Calculated properties

r²SCAN predicts that a (101̄4)-oriented rhombohedral ordered Ga₀.₅Al₀.₅F₃ surface (R3̄, rhombohedral) (outermost layer 2 F, subsurface GaAlF₂) has an occupied surface-state energy relative to the VBM of 2.02 eV and an isotropic surface stress f (tensile positive) of -0.1 N/m.